First-principles data

the gas-phase dissociative electron attachment e⁻ + CH2F → CHF + H⁻ was studied in PBE0-D3(BJ)//ωB97X-D3(BJ) (remark: not checked against measurements), where its thermochemical threshold energy at 0 K equals 3.66 eV.
Within ωB97M-V//ωB97X-D3(BJ), the gas-phase dissociative ionization e⁻ + OtBu → tBu + O⁺ + 2 e⁻ (parent molecule: tert-butoxyl radical) (remark: not checked against measurements; unsure, as CCSD(T) disagrees) is found to have a thermochemical threshold energy at 0 K of 17.76 eV.
dissociative electron attachment to gas-phase Mo(CO) giving Mo⁻ + CO was studied in ωB97M-V//ωB97X-D3(BJ) (remark: not checked against measurements), where its thermochemical threshold energy at 0 K equals -0.34 eV.
the gas-phase dissociative electron attachment e⁻ + SnBrI → SnI + Br⁻ was studied in ωB97M-V//ωB97X-D3(BJ) (remark: not checked against measurements), where its thermochemical threshold energy at 0 K equals -0.05 eV.